PtNiGe₂(010) surface (space group P2₁/m), 9.0 Å film by HSE06 hybrid DFT → N(E) within ~0.2 eV of EF 0.329 states/eV per atom